We ran LDA on CdHfPd2 (Fm-3m, #225) and found that its lowest optical phonon at the zone centre (negative if imaginary) is 115.2 cm⁻¹.